With SevenNet-0 (machine-learned potential), we obtain for Be8 O1 S7 in No. 44 an average volume per atom of 13.7 Å³ per atom.
Calculations on Fe_Al (site 3 of 5) in Al5 In1 N4 P2 in No. 8 (1 in 15) with MACE-MPA-0 (machine-learned potential) yield a substitution energy of 1.95 eV.
Calculations on a neutral S interstitial in MgGd3AlS7 in P63 (24-atom cell) with DFT-PBEsol yield a cell spin magnetic moment of 42 Bohr magnetons and a largest local spin magnetic moment μ_spin of 6.926 Bohr magnetons.
With DFT (r2SCAN), we obtain for the (11-20) surface plane of intermetallic TaSn2 in No. 180 (8.9 Å film) a work function φ of 4.19 eV.